First-principles data

compound, symmetry, case, experiment, theory, result
TiCl2F, Immm, -, -, r2SCAN+U+rVV10, largest site-resolved magnetic moment 0.67 μ_B; saturation magnetisation μ_0M_s 0.00 T; energy change from FM to the most stable non-FM ordering -10 meV per magnetic atom
alpha-pentatantalum trisilicide, I4/mcm, (211) surface plane, -, r²SCAN, vacuum work function 4.34 eV
Cs2Mg3SnP4, Cm, -, -, HSEsol, static dielectric constant 10.8
PmHCl2, R3m, -, -, optB86b-vdW, average volume per atom 20.9 Å³/atom
GeP2S6, R3, -, -, r2SCAN+rVV10, formation energy from the elements -0.26 eV atom⁻¹
wurtzite AlAs, P63mc, -, "AlAs (cubic, F-43m): band gap 2.16 eV (indirect)", HSE06+D3, calculated band gap 2.38 eV
Zr3GeN, Cmcm, -, -, r²SCAN, formation energy from the elements -1.30 eV atom⁻¹
Sc2Ni2Ge3, Cmcm, -, -, r²SCAN, electrical resistivity at 300 K 61.5 μΩ-cm
KLuZnTe3, Cmcm, -, -, r²SCAN, D_calc 5.61 g cm⁻³; energy relative to the most stable decomposition products 13 meV per atom; E_coh 3.47 eV atom⁻¹
Zr3VFe8, R3m, (10-17) surface plane, -, r²SCAN, specific surface energy 2.41 J m-2
Sr2GdCu2NbO8, I4/mcm, -, -, r2SCAN+U, largest site-resolved magnetic moment 6.88 μ_B; saturation magnetisation μ_0M_s 0.00 T; energy change from FM to the most stable non-FM ordering -121 meV per magnetic atom
AgIn2PSe2, I-4m2, -, -, r2SCAN+rVV10, shear modulus μ 17 GPa; elastic modulus 46 GPa
TaCoSi, Pnma, -, -, r2SCAN+rVV10, shear modulus μ 154 GPa; elastic modulus 385 GPa
Bi(SeO3)Cl, P212121, -, -, HSE, calculated band gap 4.59 eV
MgPd7Au4, P-1, -, -, GGA-PBEsol, B0 178 GPa
CaSc2Te4, C2/m, -, -, HSE, calculated Eg (direct) 1.47 eV
vanadium(V) oxide, P4/n, -, V2O5 (Pmmn): band gap 2.24 eV (single crystal), HSEsol, calculated band gap 2.48 eV
ZnIn2Te4, I-4, -, -, HSE, "κph at 300 K along the most thermally conductive direction, from the BTE at the HSE06 level 3.89 W/(m·K)"
Ga2MoO6, P42/mnm, -, -, HSE, formation energy from the elements -1.82 eV atom⁻¹
YThN2, P4/mmm, -, -, r²SCAN, formation energy from the elements -1.82 eV atom⁻¹
NaI3O8, P-4, -, -, r²SCAN, shear modulus μ 12 GPa; elastic modulus 29 GPa
titanium(IV) carbonate, Pa-3, -, -, r²SCAN, B0 60 GPa
chalcopyrite lithium indium telluride, I-42d, -, "band gap 1.5 eV (tetragonal, direct)", r²SCAN, calculated Eg (direct) 1.91 eV
SrAl9ZrO15(BO3), P63/m, -, -, r²SCAN, B0 216 GPa